AlN(0001), with NH2 on three in four of the top Al atoms and NH3 on the rest, reaction NH2* + BuPO3H2 → O2P(OH)Bu* + NH3 (BuPO3H2 = butylphosphonic acid), 1.00 nm² cell; rev-vdW-DF2//r²SCAN+rVV10 (remark: not checked against measurements; the polar slab has an unscreened field); overall energy change of reaction from isolated reactants to isolated products: -1.02 eV